Formula, Functional, Remark, Result
cyclo-C(O)CCHCHCCCH2CH2 adsorbed on Ir(100), optB88-vdW//rev-vdW-DF2, the same calculation in rev-vdW-DF2 missed its lab check, "ΔE_f (vs. H2O(g), CH4(g), H2(g)) 7.29 eV"
CHCHCHCHCHCH/Rh(100), r²SCAN+rVV10//rev-vdW-DF2, the same calculation in rev-vdW-DF2 missed its lab check, energy of formation from CH4(g) and H2(g) 4.64 eV
Al(CH3)3Cl adsorbed on Al/Cu-terminated θ-CuAl2 (101) slab, r²SCAN+rVV10//rev-vdW-DF2, the same calculation in rev-vdW-DF2 missed its lab check, "E_f (vs. Al(s), CH4(g), HCl(g), H2(g)) -0.14 eV"